DFT results

With r2SCAN+rVV10, we obtain for tetragonal YSi2(001) on top of hexagonal BaAgP(10-10) a shortest distance across of 2.19 Å and an interface dipole of 0.86 eV.
Calculations on body-centered tetragonal In(101) on top of orthorhombic KAuO2(011) with r2SCAN+rVV10 yield a shortest distance across of 2.29 Å and an interface dipole of 0.28 eV.